Computed values

Q: What does HSE give for a C atom (bonded to 4 Si at 1.86 to 1.90 Å; 3.2 Å from the defect's centre; 6.8 Å into the 4H-SiC from the other interface) at Si on C's site (charge 0; 6.8 Å into the 4H-SiC from the interface) in a stack of SiO₂ layer on the 4H-SiC(11-20) surface (remark: one small model of the interface)?
A: The intrinsic-atomic-orbital (IAO) charge of C (ground state) is -1.04 e.